Within PBEsol on HSE06 geometries, a Cu–Zr defect pair (Cu_i–Zr_Si) in low quartz (silica) (charge +2, spin 1/2, about C1 symmetry, nucleus: Cu with 4 O at 1.88 to 2.28 Å, part of the defect and with the most spin) (remark: transition-metal guests' couplings missed their lab check; the orbital term is left out, and may be large) is found to have an anisotropic part (A∥ − A_iso)/2 of the ⁶³Cu hyperfine interaction of 200 MHz.
A Cu–Ba defect pair (Cu_i–Ba_Hf) in monoclinic hafnium oxide (space group P2_1/c) (charge +1, spin 1, about C1 symmetry, nucleus: Cu with 4 O at 1.90 to 1.93 Å and 2 Hf at 2.55 to 2.56 Å, part of the defect and with the most spin) was studied in r²SCAN on HSE06 geometries (remark: transition-metal guests' couplings missed their lab check; the orbital term is left out, and may be large), where its anisotropic part (A∥ − A_iso)/2 of the ⁶³Cu hyperfine interaction equals -111 MHz.